DFT results

Al2 Ge1 Ti1 in No. 139 | r²SCAN | average Bader charge of Ti: 1.04 e | average Bader charge of Al: 0.13 e | average Bader charge of Ge: -1.30 e